First-principles data

* orthorhombic In2Ba3O3Te3 (space group Imm2, #44): MACE-MPA-0 (machine-learned potential) formation energy -1.49 eV atom⁻¹